With DFT (PBEsol), we obtain for δ-tungsten mononitride (-0.8% biaxial strain in the (0001) plane) an a-axis lattice constant of 2.820 angstrom, a lattice constant c of 2.901 angstrom, a mass per unit volume of 16.44 g cm⁻³, an average distance from each atom to its closest neighbor of 2.181 angstrom, a shortest center-to-vertex distance in the W coordination polyhedron of 2.181 angstrom and a longest W–neighbour distance in the first coordination sphere of 2.181 angstrom. Experimentally, unstrained WN (hexagonal, P-6m2) has a density of 15940 kg/m³. Experimentally, unstrained WN (simple hexagonal, P-6m2) has a = 2.893, c = 2.826 Å (298 K).
Calculations on HfZr₂Nb₂N₅ in #160 (at 12 GPa) with DFT (r2SCAN) yield an a-axis lattice constant of 3.145 angstrom, a lattice constant c of 38.47 angstrom, a mass per unit volume of 9.325 g cm⁻³, an average distance from each atom to its closest neighbor of 2.210 angstrom, a shortest center-to-vertex distance in the Hf coordination polyhedron of 2.195 angstrom and a longest Hf–neighbour distance in the first coordination sphere of 2.220 angstrom.
With DFT (PBE), we obtain for Sn₃GeSi₂N₈ in #6 (-0.8% biaxial strain in the (010) plane) an a-axis lattice constant of 8.299 angstrom, a cell parameter along the b axis of 3.216 angstrom, a lattice constant c of 8.363 angstrom, a mass per unit volume of 5.104 g cm⁻³, an average distance from each atom to its closest neighbor of 1.841 angstrom and a shortest center-to-vertex distance in the Si coordination polyhedron of 1.724 angstrom.
Calculations on a nanosheet of Hg₆Si₂O₇ (-2.4% uniaxial strain along a shortest lattice vector) with DFT (PBE) yield an a-axis lattice constant of 5.605 angstrom, a cell parameter along the b axis of 9.864 angstrom, an average distance from each atom to its closest neighbor of 1.829 angstrom, a vertical distance between the top and bottom atoms of 4.417 angstrom, a shortest center-to-vertex distance in the Hg coordination polyhedron of 2.099 angstrom and a longest Hg–neighbour distance in the first coordination sphere of 2.106 angstrom.
Calculations on Ge7Si in P3m1 with DFT (LDA) yield an a-axis lattice constant of 3.951 angstrom, a lattice constant c of 12.97 angstrom, a mass per unit volume of 5.082 g cm⁻³ and an average distance from each atom to its closest neighbor of 2.412 angstrom.
Calculations on Zr₂TiGeO₈ in #8 (at 15 GPa) with DFT (r2SCAN) yield an a-axis lattice constant of 12.35 angstrom, a cell parameter along the b axis of 3.739 angstrom, a lattice constant c of 6.616 angstrom, a mass per unit volume of 4.912 g cm⁻³, an average distance from each atom to its closest neighbor of 1.858 angstrom and a shortest center-to-vertex distance in the O coordination polyhedron of 1.751 angstrom.
Calculations on LaYAl₂O₆ in #123 with DFT (PBE) yield an a-axis lattice constant of 5.325 angstrom, a lattice constant c of 3.756 angstrom, a mass per unit volume of 5.889 g cm⁻³ and an average distance from each atom to its closest neighbor of 2.034 angstrom.
Calculations on Cs₂AgFeF₆ in #164 with PBE+U yield an a-axis lattice constant of 6.435 angstrom and a lattice constant c of 15.84 angstrom.